Computed values

DFT-r2SCAN run on amorphous indium gallium zinc oxide with an atomic ratio of In:Ga:Zn = 5:1:3, In atom (bonded to 5 O; 3.84 Å from the defect) at an O vacancy holding one H (charge -1; as H on metal; the missing O was bonded to 4 In; nearest metals In at 1.7 Å, In at 1.8 Å, In at 2.2 Å, In at 2.4 Å and Zn at 3.2 Å) (remark: such values missed their lab check, which had only other elements; a learned potential made the glass; it may ionize in a larger cell; metals trap two of the electrons, and in HSE06 such forms are almost never as stable as charge +1) finished: quadrupole coupling C_Q of ¹¹⁵In = -219 MHz, field-gradient asymmetry η = 0.64
HSE06 on r2SCAN geometries run on amorphous indium gallium zinc oxide with an atomic ratio of In:Ga:Zn = 3:1:1, In atom (bonded to 5 O; 2.69 Å from the defect) at an O vacancy holding two H (charge +2; as one H on metal and a hydroxyl; the missing O was bonded to 2 In and 1 Ga; nearest metals Ga at 1.7 Å, In at 2.3 Å, In at 2.9 Å, In at 3.3 Å and Zn at 3.4 Å) (remark: such values missed their lab check, which had only other elements; a learned potential made the glass; includes a lasting rearrangement of the glass) finished: quadrupole coupling C_Q of ¹¹⁵In = -119 MHz